Simulation summary

| formula | symmetry | case | theory | remark | electron work function [eV] |
|---|---|---|---|---|---|
| Zn7Al | I4/mmm | (100) surface, 3.9 Å film | HSE06 | - | 4.0 |
| Mg4Au2In | R-3m | (10-11) surface, 4.0 Å film | rev-vdW-DF2 | - | 3.4 |
| Ti3CuZn2 | P4/mmm | (110) surface, 7.8 Å film | N12 | - | 3.6 |
| TaRu5Si4(110) surface | P4/mmm | 4.1 Å slab | HISS | - | 4.7 |
| CaCo4Sn6(001) surface | I-42m | 13.9 Å slab | mBEEF | - | 4.7 |
| Zr3N2 | R-3c | (0001) surface, 7.8 Å film | r2SCAN | - | 4.4 |
| WMoGe4 | P4/mmm | (110) surface, 9.3 Å film | vdW-DF3-opt1 | - | 4.6 |
| RuBiO4(001) surface | P21/c | 11.0 Å slab | HSE06 | - | 5.3 |
| SrLa4Ag5 | - | (110) thin film, with a thickness of about 8 Å | PBEsol | - | 3.0 |
| Mg2InBi(100) surface | Pmmn | 13.3 Å slab | HSE06 | doubtful: the cells may differ in a second way, such as a distortion that only some of them made, so their differences needn't come from the stated change | 3.8 |
| CoFe2Se4(010) surface | C2/m | 5.2 Å slab | PBEsol | - | 5.0 |
| HfNi2As2 | P-3m1 | (11-20) surface, 5.9 Å film | vdW-DF-C09 | - | 4.5 |